Calculated properties

Cu(111) (clean surface), surface Cu atom (bonded to 9 Cu, and to 2 C and Co of the adsorbate; 0.2 Å above the adsorbate-free surface's top heavy atom) beside intact adsorbed dicobalt hexacarbonyl tert-butylacetylene, coverage 0.67 per nm² | RPBE ΔSCF on r2SCAN+rVV10 geometries (remark: its lab check passed, but had no case like this; partly dissociated, with a bond stretched by over 18%) | binding energy of the Cu 2p3/2 photoemission line (zero at the Fermi level, calibrated using one measured line): 932.86 eV | Cu 2p3/2 relative binding energy (substrate line set to zero): 0.05 eV